Simulation summary

According to MACE-MPA-0 (machine-learned potential), Cr2Fe2C (space group P4/mmm) has a mean atomic volume of 10.6 A^3/atom.
According to DFT-PBE, Ta2Ni3P4 (space group Cmce) has a mean atomic volume of 13.0 A^3/atom.
According to DFT (LDA), TlIn (space group Imma) has a mean atomic volume of 26.2 A^3/atom.
At the vdW-DF level, ZnSiN$_{2}$ (space group P$\bar{6}$m2) shows a lowest Γ-point phonon frequency excluding acoustic modes (imaginary reported as negative) of -257.8 cm^-1.